Q: What does r²SCAN give for K2MgWO2(PO4)2 [P1]?
A: The formation energy is -2.57 eV per atom.

Task: estimate the HSE result for NaMgSb [P4/nmm].
Answer: theoretical band gap 1.59 eV